Computed values

Calculations on MoZrS4 in Cmmm (at 1 GPa) with PW91 yield a density of states within about 0.2 eV of the Fermi level of 0.767 states/eV per atom.